Computed values

Si, substitutional Mg atom, charge +1, spin 3/2, about Td symmetry, nucleus: Si with 4 Si at 2.35 to 2.36 Å, 5.93 Å from the atom with the most spin, mean of 12 alike by r²SCAN on HSE06 geometries (remark: a mean over unlike nuclei or directions; the isotropic part lacks core polarization) → ²⁹Si a$_{iso}$ -5.24 MHz, A$_{dip}$(²⁹Si) (A∥ = A$_{iso}$ + 2A_dip) -1.64 MHz